Computed values

Calculations on ordered Pb3Hg0.5Zn0.5Se4 (P2/m) with PBE yield a mean distance between the mercury site and the 6 closest atoms of 3.146 angstrom.